trigonal LaCeCu2Sn2 (P-3m1, no. 164) by MACE-MPA-0 (machine-learned potential) → bulk modulus B_0 57 GPa
orthorhombic FePtPdNi (Pmmm, no. 47) by PET-OMat-S (machine-learned potential) → bulk modulus B_0 141 GPa
InAlPSb (Pmm2) by LDA → bulk modulus B_0 63 GPa
cubic HfOS (P213, no. 198) by optB88-vdW → bulk modulus B_0 148 GPa